DFT results

Ag2TiS2Te [Cmc21] was studied in MACE-MPA-0 (machine-learned potential), where its formation energy equals -0.50 eV/atom. WTiPt2 [Cmmm] was studied in RPA@r2SCAN, where its formation energy equals -0.58 eV/atom.